{"formula": "TaSi3C4", "sg": "P3m1, trigonal", "xc": "DFT (PBEsol)", "density of states within about 0.2 eV of the Fermi level [states/eV per atom]": 0.309, "shear modulus (Hill average) [GPa]": 117.9, "Young's modulus (Hill average) [GPa]": 299.1, "elastic constant C11 [GPa]": 433.4, "elastic constant C12 [GPa]": 115.3, "elastic constant C13 [GPa]": 87.41}
{"formula": "A15 Nb3Si", "case": "under uniaxial strain of +0.5% in the [110] direction", "xc": "WC", "density of states within about 0.2 eV of the Fermi level [states/eV per atom]": 1.366}
{"formula": "TaIr2Cu", "sg": "P4/mmm, tetragonal", "xc": "DFT-LDA", "density of states within about 0.2 eV of the Fermi level [states/eV per atom]": 0.184, "mean Fermi velocity [10⁵ m/s]": 5.758}
{"formula": "ZrVC", "sg": "C2/m", "xc": "DFT (r2SCAN)", "density of states within about 0.2 eV of the Fermi level [states/eV per atom]": 0.645, "Drude plasma energy (mean over directions) [eV]": 3.227, "resistivity times mean free path, ρλ (mean over directions) [10⁻¹⁶ Ω m²]": 15.17}